Simulation summary

| compound | symmetry | expt. | theory | result |
|---|---|---|---|---|
| Hg2ZnS3 | Cmc21 | - | r²SCAN | density 6.59 g/cm³; energy above competing phases 27 meV/atom; cohesive energy 2.34 eV/atom |
| Sr3NiZn2 | Pnma | - | r²SCAN+rVV10 | density 4.33 g/cm³; energy above competing phases 40 meV/atom; cohesive energy 2.47 eV/atom; states at Fermi level 0.57 per eV per atom |
| FePd8 | I4/mmm | - | r²SCAN | density 11.38 g/cm³; energy above competing phases -8 meV/atom; cohesive energy 4.26 eV/atom; states at Fermi level 0.76 per eV per atom |
| Th2OsGe | P21/m | - | r²SCAN+rVV10 | density 12.28 g/cm³; energy above competing phases 9 meV/atom; cohesive energy 6.93 eV/atom; states at Fermi level 0.61 per eV per atom |
| Ge7IrTe16 | I-4 | - | r²SCAN+rVV10 | density 5.89 g/cm³; cohesive energy 3.15 eV/atom; states at Fermi level 0.268 per eV per atom |
| LiZr3Te6 | P-3m1 | - | optB86b-vdW | density 6.26 g/cm³; energy above competing phases 9 meV/atom; states at Fermi level 0.37 per eV per atom |
| ScAgSn2 | P4/mmm | - | r²SCAN | density 7.50 g/cm³; energy above competing phases 48 meV/atom; cohesive energy 3.65 eV/atom; states at Fermi level 0.44 per eV per atom |
| SbBr3 | Pnma | SbBr3 (phase not stated): density = 4.35 g/cm³ (298 K), cohesive energy = 2.25 eV per atom (heats of formation) | r²SCAN+rVV10 | density 4.52 g/cm³; energy above competing phases 6 meV/atom; cohesive energy 2.47 eV/atom |
| GeTa2O6 | Pnma | - | r²SCAN | density 7.19 g/cm³; energy above competing phases 80 meV/atom; cohesive energy 6.72 eV/atom |
| ordered Hf0.5Zr0.5O2 | P-1 | - | r²SCAN | density 7.92 g/cm³; energy above competing phases 0 meV/atom; cohesive energy 7.67 eV/atom |
| Ti2Ge | P-62m | - | r²SCAN+rVV10 | density 5.78 g/cm³; energy above competing phases -4 meV/atom; cohesive energy 5.32 eV/atom; states at Fermi level 0.53 per eV per atom |
| CdI2-type ZrTe2 | - | density = 6.38 g/cm³, cohesive energy = 4.58 eV per atom (heats of formation) | r²SCAN+rVV10 | density 6.20 g/cm³; energy above competing phases -72 meV/atom; cohesive energy 4.72 eV/atom; states at Fermi level 0.20 per eV per atom |
| La4Sn5Si2 | P2/m | - | r²SCAN | density 6.48 g/cm³; energy above competing phases 27 meV/atom; cohesive energy 4.51 eV/atom; states at Fermi level 0.37 per eV per atom |
| PdCrTiO6 | P42nm | - | r²SCAN+U | density 5.48 g/cm³; energy above competing phases 36 meV/atom |
| Ca3Fe4V6O24 | P-1 | - | r²SCAN+U | density 3.46 g/cm³; energy above competing phases 14 meV/atom |
| monoclinic wolframite ScNbO4 | - | - | r²SCAN | density 4.80 g/cm³; energy above competing phases -54 meV/atom; cohesive energy 7.00 eV/atom |
| CaNiIn2 | Cmcm | - | r²SCAN | density 6.40 g/cm³; energy above competing phases 2 meV/atom; cohesive energy 3.33 eV/atom; states at Fermi level 0.46 per eV per atom |
| Fe3C | P6322 | Fe3C (Pnma): density = 7694 kg/m³, or 7.694 g/cm³ (298 K) | r²SCAN | density 7.33 g/cm³; energy above competing phases 149 meV/atom; cohesive energy 5.25 eV/atom; states at Fermi level 0.57 per eV per atom |
| ZnAlSbS | R3m | - | r²SCAN+rVV10 | density 4.19 g/cm³; energy above competing phases 80 meV/atom; cohesive energy 3.35 eV/atom |
| MnWO4 | P2/c | density = 7.15 g/cm³ (huebnerite) | r²SCAN+rVV10 | density 7.44 g/cm³; energy above competing phases -101 meV/atom; cohesive energy 6.22 eV/atom |
| Ir2ZnSi | Fm-3m | - | r²SCAN | density 15.15 g/cm³; energy above competing phases 103 meV/atom; cohesive energy 5.53 eV/atom; states at Fermi level 0.31 per eV per atom |
| Co2Ga3 | P-3m1 | - | r²SCAN | density 8.07 g/cm³; energy above competing phases 33 meV/atom; cohesive energy 3.74 eV/atom; states at Fermi level 0.62 per eV per atom |
| Li3Ir2Al4 | P-3m1 | - | r²SCAN | density 6.87 g/cm³; energy above competing phases 16 meV/atom; cohesive energy 4.39 eV/atom; states at Fermi level 0.38 per eV per atom |
| BaRhSn4 | Cmcm | - | r²SCAN+rVV10 | density 7.74 g/cm³; energy above competing phases 31 meV/atom; cohesive energy 4.20 eV/atom; states at Fermi level 0.40 per eV per atom |